Calculations on solid Mg(tmeda)(hfac)2 (molecular crystal, space group C2/c, 2 formula units per primitive cell) with r2SCAN+rVV10//rev-vdW-DF2 (remark: the same calculation in rev-vdW-DF2 missed its lab check on differences between like compounds) yield a ΔH_subl at T = 298 K of 135.0 kJ mol⁻¹.
Calculations on the sublimation In2(mmp)2(Me)4(s) → In2(mmp)2(Me)4(g) (molecular crystal, space group P21/c, 2 formula units per primitive cell) with r2SCAN-D4//rev-vdW-DF2 (remark: the same calculation in rev-vdW-DF2 missed its lab check on differences between like compounds) yield a ΔH_subl at T = 298 K of 106.1 kJ mol⁻¹.
With rev-vdW-DF2, we obtain for the sublimation 1/2 Al2(NMe2)4(Me)2(s) → AlC5H15N2(g) (molecular crystal, space group P21/c, 4 formula units per primitive cell, hypothetical packing copied from the Ga analogue, an ordered model of a disordered crystal) (remark: this method missed its lab check on differences between like compounds; this functional's sublimation energies depend on the pseudopotentials) a ΔH_subl at T = 298 K of 150.8 kJ mol⁻¹.
Calculations on the sublimation Al2(NHtBu)2(NMe2)4(s) → Al2(NHtBu)2(NMe2)4(g) (molecular crystal, space group P21/c, 2 formula units per primitive cell) with r2SCAN+rVV10//rev-vdW-DF2 (remark: the same calculation in rev-vdW-DF2 missed its lab check on differences between like compounds) yield a ΔH_subl at T = 298 K of 138.5 kJ mol⁻¹.